With DFT-r2SCAN, we obtain for crystalline MoN on top of amorphous HfO2, with 4.5 interfacial O atoms per nm² (remark: a learned potential made the glass) a work function of the parted electrode of 5.768 eV.

Calculations on crystalline TaVC2 on amorphous HfSiO4 with 7 O/nm² between them with DFT-r2SCAN (remark: a learned potential made the glass) yield a work function of the parted electrode of 5.129 eV.

With DFT-r2SCAN, we obtain for crystalline Ti3AlN4 on top of amorphous ZrO2 (remark: a learned potential made the glass) a work function of the parted electrode of 2.371 eV and a unrelaxed work of separation of 2.447 J/m².

Calculations on crystalline ScTiN2 on top of amorphous Al2O3, with 2 interfacial O atoms per nm² with DFT-r2SCAN (remark: a learned potential made the glass) yield a work function of the parted electrode of 4.314 eV and a unrelaxed work of separation of 3.130 J/m².

Calculations on crystalline Mo3TaN4 on top of amorphous ZrO2, with 4.5 interfacial O atoms per nm² with DFT-r2SCAN (remark: a learned potential made the glass) yield a work function of the parted electrode of 5.947 eV.

Calculations on largely disordered IrZr on top of amorphous HfO2, with 2 interfacial O atoms per nm² with DFT-r2SCAN (remark: a learned potential made the glass) yield a work function of the parted electrode of 3.851 eV and a unrelaxed work of separation of 4.375 J/m².

Calculations on largely disordered Cu3Tl on top of amorphous ZrO2, with 2 interfacial O atoms per nm² with DFT-r2SCAN (remark: a learned potential made the glass) yield a work function of the parted electrode of 4.466 eV and a unrelaxed work of separation of 1.577 J/m².

Calculations on In on amorphous ZrO2 with DFT-r2SCAN (remark: a learned potential made the glass) yield a work function of the parted electrode of 3.930 eV and a unrelaxed work of separation of 0.349 J/m².

With DFT-r2SCAN, we obtain for largely disordered CdLa on top of amorphous ZrO2 (remark: a learned potential made the glass) a work function of the parted electrode of 2.685 eV and a unrelaxed work of separation of 3.659 J/m².

Calculations on crystalline Ru3W on amorphous ZrO2 with 4.5 O/nm² between them with DFT-r2SCAN (remark: a learned potential made the glass) yield a work function of the parted electrode of 5.654 eV and a unrelaxed work of separation of 2.525 J/m².

Calculations on crystalline Mo3AlN4 on amorphous Al2O3 with 2 O/nm² between them with DFT-r2SCAN (remark: a learned potential made the glass) yield a work function of the parted electrode of 4.794 eV and a unrelaxed work of separation of 2.945 J/m².

With DFT-r2SCAN, we obtain for Os3Bi on top of amorphous ZrO2 (remark: a learned potential made the glass) a work function of the parted electrode of 4.022 eV and a unrelaxed work of separation of 0.340 J/m².

Calculations on crystalline Tc3Re on top of amorphous HfSiO4, with 7 interfacial O atoms per nm² with DFT-r2SCAN (remark: a learned potential made the glass) yield a work function of the parted electrode of 5.716 eV and a unrelaxed work of separation of 1.068 J/m².

Calculations on crystalline WAlC2 on amorphous Al2O3 with DFT-r2SCAN (remark: a learned potential made the glass) yield a work function of the parted electrode of 3.925 eV and a unrelaxed work of separation of 1.608 J/m².

With DFT-r2SCAN, we obtain for crystalline Ir3Hf on top of amorphous Al2O3, with 2 interfacial O atoms per nm² (remark: a learned potential made the glass) a work function of the parted electrode of 4.622 eV and a unrelaxed work of separation of 3.195 J/m².

With DFT-r2SCAN, we obtain for largely disordered TlW on top of amorphous ZrO2, with 2 interfacial O atoms per nm² (remark: a learned potential made the glass) a work function of the parted electrode of 4.497 eV and a unrelaxed work of separation of 1.639 J/m².